With DFT-r2SCAN, we obtain for the (012) surface of GdYO3 in Pnma (ending in YO over O) an E − E_VBM of occupied surface states of 0.78 eV, an energy of the lowest unoccupied surface state below the CBM of 1.70 eV and an isotropic surface stress f (tensile positive) of 0.1 N/m.
Calculations on the (111) surface plane of LaY3O6 in Ia-3 (3 O termination above 6 O) with DFT-r2SCAN yield an E − E_VBM of occupied surface states of 0.39 eV, an energy of the lowest unoccupied surface state below the CBM of 0.64 eV and an isotropic surface stress f (tensile positive) of 0.8 N/m.
Calculations on the (10-12) surface of LaPdSbO6 in P-31c (ending in 2 O over 2 O and PdSb) with DFT-r2SCAN yield an E − E_VBM of occupied surface states of 0.77 eV, an energy of the lowest unoccupied surface state below the CBM of 0.58 eV and an isotropic surface stress f (tensile positive) of 0.9 N/m.
Calculations on the (001) surface plane of ordered Sn0.25Ge0.75O2 in Immm (2 O termination above SnGe3O4) with DFT-r2SCAN yield an E − E_VBM of occupied surface states of 0.42 eV and an isotropic surface stress f (tensile positive) of 1.1 N/m.